First-principles data

[RPBE ΔSCF on r²SCAN+rVV10 geometries] bare Cu(111), C atom (bonded to 3 H and C) of intact adsorbed EtOH, coverage 1.14 per nm² (remark: not checked against measurements; the hole is probably overscreened in this small cell): core-level C 1s binding-energy shift (relative to C bonded to 3 H and C in gaseous EtOH, after adding the adsorbate-free surface's work function) = -0.95 eV
[optB88-vdW//r²SCAN+rVV10] amorphous HfO₂ with 6.7 OH/nm², reaction O-H* + SiMe2(nBu)(NMe2) → O-SiMe2(nBu)* + HNMe2 (SiMe2(nBu)(NMe2) = butyl(dimethylamino)dimethylsilane), cell footprint 1.19 nm² (remark: not checked against measurements; one patch of a glass that a learned potential made): reaction energy (from the separated reactants to the adsorbed products) = -2.20 eV, reaction energy (from the separated reactants to the separated products) = -1.22 eV, desorption energy of the gaseous product = 0.97 eV
[r²SCAN+rVV10] slab model of the orthorhombic Pca21 Hf₀.₅Zr₀.₅O₂ (111) surface (free-standing, 5 cation layers), polar along c, Hf and Zr ordered in alternate layers, after adsorption of 3 H₂O on each face of the 45 Å² cell (remark: not checked against measurements): polar displacement in the film's middle as a share of the bulk's (along the bulk's direction) = 75 %, polar displacement of the cations relative to the anions in the film's middle (in-plane magnitude) = 0.219 Å, polar displacement of the cations relative to the anions in the film's middle (toward the positive face) = 0.060 Å
[DFT-HSE06] zinc-blende Si₀.₅Ge₀.₅, nitrogen at the silicon position, ordered compound, not a random alloy, M_tot(q = +1) = 0 μB, M_tot(q = 0) = 1 μB: transition level above valence band (+1/0) = 0.53 eV, transition level below conduction band (+1/0) = 0.57 eV